Simulation summary

r2SCAN+rVV10 run on amorphous Al2O3 with 7.2 OH/nm², tricarbonyl(cycloheptatriene)molybdenum adsorbed on a full inhibitor layer of butylphosphonic acid (bound by BuPO3H2 + OH* → PC4H10O3* + H2O; 5.4 per nm²), 1.11 nm² surface unit cell (remark: one patch of a glass that a learned potential made; the reference layer relaxed to a lower form; the slab has a lower form) finished: smallest adsorbate–inhibitor H–H separation = 2.24 Å, height of the precursor Mo atom above the topmost heavy atom of the undisturbed layer = 0.7 Å, total Bader charge of the adsorbed molecule = -0.01 e
r2SCAN with HSE06 band edges + a polaron self-interaction correction run on tetragonal ZrO2 (space group P42/nmc, tetragonal), Na_i center (remark: a lower state may be missing; the host's gap may be too narrow) finished: (+/0) charge transition level above the VBM = 5.25 eV, donor ionization energy (+/0) = 0.46 eV
rev-vdW-DF2 run on AlH2(N(CH3)3)(ads) → AlH(N(CH3)3)(ads) + H(ads) on W(110) (remark: this method missed its lab check) finished: ETS − EIS, with the adsorbed reactant as initial state = 0.11 eV
RPBE//rev-vdW-DF2 run on Al(Me-amd)I2* → AlI2* + Me-amd* on Al/Sc-terminated Al3Sc(111), Me-amd: N,N'-dimethylacetamidinate (remark: an adsorbate has partly split; DFT didn't follow the whole path) finished: ETS − EIS, with the adsorbed reactant as initial state = 1.14 eV
binary-encounter-Bethe (BEB) theory on Hartree-Fock orbitals with an ωB97M-V threshold run on gaseous SeHEt, name: ethylhydridoselenium (remark: not checked against measurements) finished: ⟨σ_ion v⟩ for Maxwellian electrons at kT_e = 2 eV = 4.5e-16 m³/s, ⟨σ_ion v⟩ for Maxwellian electrons at kT_e = 3 eV = 3e-15 m³/s, ⟨σ_ion v⟩ for Maxwellian electrons at kT_e = 5 eV = 1.7e-14 m³/s, ⟨σ_ion v⟩ for Maxwellian electrons at kT_e = 10 eV = 7.9e-14 m³/s
r2SCAN with HSE06 band edges run on fluorite CeO2, La_Ce center, μi = μi(pure element) for every species (remark: not checked against measurements) finished: defect formation energy with EF halfway between the VBM and CBM = 1.68 eV, defect charge state q (EF at midgap) = -1 e
RPBE//rev-vdW-DF2 run on an adlayer of NH2 on N-terminated ε-TaN(10-11), 1.12 nm² cell (remark: not checked against measurements; lies above a mixture of thinner and denser layers in rev-vdW-DF2) finished: average formation energy per adsorbate with respect to NH3 and H2 gases, 5.4 adsorbates/nm² = -1.04 eV
scalar-relativistic LDA run on an isolated pair of neutral K and In atoms, lowest electronic state found, relative to the separate atoms (remark: not checked against measurements) finished: interaction energy ΔE_int at 2 Å = 3.653 eV, interaction energy ΔE_int at 2.2 Å = 1.638 eV, interaction energy ΔE_int at 2.4 Å = 0.587 eV, interaction energy ΔE_int at 2.6 Å = 0.020 eV, interaction energy ΔE_int at 2.8 Å = -0.424 eV, interaction energy ΔE_int at 3 Å = -0.655 eV
LAK on r2SCAN geometries run on amorphous In-Ga-Zn oxide (In:Ga:Zn = 3:1:2), In atom (neighbours O at 2.05, 2.08, 2.14, 2.17 and 2.19 Å; nearest metal In at 3.36 Å; 5.17 Å from the defect) at an O vacancy (charge +1; the missing O was bonded to 1 In, 1 Ga and 2 Zn; nearest metals Ga at 1.8 Å, In at 2.0 Å, Zn at 2.6 Å, Zn at 2.8 Å and Zn at 2.9 Å) (remark: a learned potential made the glass; the structure isn't a minimum in HSE06; this form is never the stable one in HSE06) finished: s-orbital spin population in the atom's PAW sphere = 0.002 electrons, l = 1 projected spin population in the atom's PAW augmentation sphere = 0.002 electrons, d-orbital spin population in the atom's PAW sphere = 0.001 electrons
HSE06 on r2SCAN geometries run on non-crystalline Ga-Zn oxide of metal composition Ga:Zn = 5:1, Ga atom (with a share of the trapped electrons; neighbours O at 1.90, 1.95 and 2.02 Å; nearest metal Ga at 2.48 Å; 2.84 Å from the defect) at interstitial H (charge -1; as a hydroxyl; nearest metals Ga at 2.5 Å, Ga at 2.6 Å, Ga at 2.6 Å, Ga at 2.7 Å and Ga at 2.8 Å) (remark: such values missed their lab check; a learned potential made the glass; metals trap two of the electrons, and in HSE06 such forms are almost never as stable as charge +1) finished: gallium-71 quadrupolar coupling C_Q = -37.1 MHz, quadrupolar asymmetry = 0.54
PBE0-D3(BJ)//ωB97X-D3(BJ) run on the gas-phase dissociative electron attachment e⁻ + MoO2MeCl → MoO2Me + Cl⁻ (remark: not checked against measurements) finished: thermodynamic threshold energy at 0 K = 0.99 eV
optB88-vdW//r2SCAN+rVV10 run on bare Ru(0001), reaction [C2H5O]* + Ru(EtCp)2 → EtCp* + [C2H5O]Ru(EtCp) (Ru(EtCp)2 = bis(ethylcyclopentadienyl)ruthenium) at a full inhibitor layer of ethanol (bound by EtOH → C2H5O* + ½ H2; 5.7 per nm²), less one molecule per cell,, 1.57 nm² cell (remark: not checked against measurements; from a constrained structure, not a true saddle) finished: transition-state energy referenced to the reactants at infinite separation = 2.21 eV, surface reaction barrier starting from the adsorbed state = 3.08 eV
HSE06 on r2SCAN geometries run on non-crystalline In–Ga–Zn oxide with [In]:[Ga]:[Zn] = 1:3:2, In atom (with a share of the trapped electrons; neighbours O at 2.07, 2.11, 2.14 and 2.50 Å; nearest metal Ga at 2.78 Å; 1.57 Å from the defect) at an O vacancy (charge 0; the missing O was bonded to 2 In and 1 Ga; nearest metals In at 1.6 Å, Ga at 1.9 Å, In at 2.0 Å, Ga at 3.2 Å and Ga at 3.2 Å) (remark: such values missed their lab check, which had only other elements; a learned potential made the glass) finished: ¹¹⁵In nuclear quadrupole coupling constant (C_Q) = -182 MHz, quadrupolar asymmetry = 0.50
PBEsol + transition-state theory with r2SCAN vibrations run on adatom of zirconium on the L12 Zr3Al(100) surface terminated by both aluminum and zirconium, surface atoms displaced to the lowest-energy structure found in the as-cut cell (remark: the same calculation in r2SCAN missed its lab check on pure metals' adatoms; its lowest form is Zr on Al's site plus Al adatom) finished: decimal logarithm of the defect diffusivity in cm²/s at 300 °C = -11.6, log10(δD_s / cm³ s⁻¹) at 100 °C, stoichiometric crystal = -41.9, log10(δD_s / cm³ s⁻¹) at 300 °C, stoichiometric crystal = -30.5, log10(δD_s / cm³ s⁻¹) at 400 °C, stoichiometric crystal = -27.3
HSE06 on r2SCAN geometries run on single interstitial Co atom in a-HfO2, average of the lowest-energy sites of the cells (remark: not checked against measurements; a learned potential made the glass) finished: (3+/2+) charge transition level above the VBM = 1.23 eV, (2+/+) charge transition level above the VBM = 3.55 eV, (+/0) charge transition level above the VBM = 4.31 eV
r2SCAN-D4//ωB97X-D3(BJ) run on gas-phase dissociative ionization e⁻ + MoCp(CO)2(NO) → Mo(CO)2(NO) + Cp⁺ + 2 e⁻ (remark: not checked against measurements; the double hybrid and the other functionals disagree) finished: thermodynamic threshold energy at 0 K = 13.01 eV
DFT (r2SCAN) run on Ge vacancy near the interface of SiO2 on relaxed Si0.75Ge0.25(001), 7.9 Å into the Si0.75Ge0.25 from interface 1, at a site bonded to 1 Ge + 3 Si, Fermi level at the VBM of Si0.75Ge0.25, against Ge (remark: one site in one model; not converged with the cell's size; not checked against measurements) finished: E^f (q = -2) = 4.59 eV
r2SCAN on r2SCAN+rVV10 geometries run on amorphous InGaZnO4 with 6.9 OH groups/nm², Cl atom (bonded to Ga; accepting an H bond from O; one of 2 alike) of intact adsorbed GaCl3, coverage 0.86 × 10¹⁴ cm⁻² (remark: one small patch, and a learned potential made the glass; the surface is metastable, as it has a lower form; at best metastable, as a reacted form is lower) finished: net Bader charge of the chlorine atom in the ground state = -0.60 e, q_Bader(Cl) with the core hole (hole charge included) = 0.11 e, extra electrons in the adsorbate's Bader volumes with the core hole relative to the ground state (overestimate of charge transfer) = 0.12, initial-state Cl 2p3/2 CLS range over like atoms (max − min) = 0.09 eV
DFT (r2SCAN) run on t-phase (P42/nmc) ZrO2 with Y and Ce dopants on 6.25% and 3.12% of the cation sites and compensating vacancies on 1.56% of the O sublattice, cell and ions relaxed to zero stress, single Zr29Y2CeO63 SQS cell (remark: the same calculation in r2SCAN+rVV10 missed its lab check) finished: tr(ε^S)/3 (static, relative) = 43.8, smallest principal component of the clamped static dielectric tensor = 22.1, intermediate principal component of the static permittivity tensor (clamped) = 51.6, largest eigenvalue of the static dielectric tensor at fixed strain = 57.7
DD-PBE0 run on nitrogen incorporated in place of oxygen in an amorphous oxide of In, Ga and Zn in the atomic ratio 2:1:3, O site, first coordination shell in the undefected structure: 2 Zn (1.85, 2.10 Å) + 1 In (2.15 Å) (remark: a learned potential made the glass; not checked against measurements, and a related check on crystals missed; a single hole may be bound too weakly; one site in one model) finished: correlation energy U = -0.46 eV
DFT (PBEsol) run on a 5-atom Co cluster on α-cristobalite SiO2(101) with 4.9 Si-CH3 per nm², lowest form found, unreacted with the surface (remark: the same calculation in r2SCAN+rVV10 missed its lab check; may include a change of the surface itself; a lower flat form between the capping groups may have been missed; rests on an intact structure that is metastable against reacting with the surface; a cluster changed between flat and heaped in this method; the flat form isn't level) finished: cluster binding energy per atom vs. separated adatoms on the surface (positive = bound) = 2.60 eV, E_(N−1) + E1 − EN (adsorbed clusters and isolated adatom) = 3.40 eV, per-atom energy with the bulk metal as zero = 2.76 eV, E_bind per atom, free-atom reference (positive = stable) = 3.06 eV, E_3 + E_2 − EN (adsorbed clusters, N the total number of atoms) = 3.80 eV
harmonic transition-state theory on optB88-vdW//rev-vdW-DF2 run on dissociation of adsorbed TiHNCl into adsorbed TiNCl and H on the N/Ti-terminated TiN(100) surface (remark: the same calculation in rev-vdW-DF2 missed its lab check on barriers) finished: 200 °C forward rate constant, log10(k/s⁻¹) = -4.4, 300 °C forward rate constant, log10(k/s⁻¹) = -1.3, 400 °C forward rate constant, log10(k/s⁻¹) = 0.9, log10 of the reverse rate constant in s⁻¹ at 300 °C, per site at unit coverages = 8.1
RPBE on r2SCAN geometries run on single interstitial Ni atom in a-Ni50Zr50, geometry-optimized from the largest cavities, site average (remark: not checked against measurements; a learned potential made the glass) finished: E_sol (ref. bulk Ni) = -0.43 eV
DFT (r2SCAN) run on non-crystalline In–Ga–Zn oxide with [In]:[Ga]:[Zn] = 2:2:1, O atom (bonded to 1 In, 1 Ga and 1 Zn; 1.74 Å from the defect) at interstitial H (charge -1; as a hydroxyl; nearest metals Zn at 2.5 Å, Ga at 2.5 Å, In at 2.8 Å, Zn at 2.8 Å and In at 3.0 Å) (remark: not checked against measurements; a learned potential made the glass; metals trap two of the electrons, and in HSE06 such forms are almost never as stable as charge +1; without the cell's charged background, about 0.2 eV higher per unit of positive charge; with the core hole its sign may differ) finished: O 1s binding energy shift in the initial-state approximation, relative to the O mean in the pristine film = -0.49 eV, defect-induced initial-state shift in the O 1s binding energy of the same atom = 0.14 eV